Task: estimate the HSE06 result for Ni_Ga in beta-gallium(III) oxide (charge -1, spin 1, on the Ga site with 6 O at a mean 2.00 Å, about Cs symmetry, nucleus: Ni with 6 O at 2.01 to 2.14 Å, part of the defect and with the most spin) (remark: transition-metal guests' couplings missed their lab check; the orbital term is left out, and may be large).
Answer: axial ⁶¹Ni hyperfine coupling b (A∥ = a + 2b) 3.95 MHz